First-principles data

Crystal, Symmetry, Case, Theory, Electron affinity [eV]
Bi1 Sb3 Se3 Te3, Cm, "(0 1 0) surface plane, t_film = 8.3 Å", DFT-PBE, 3.99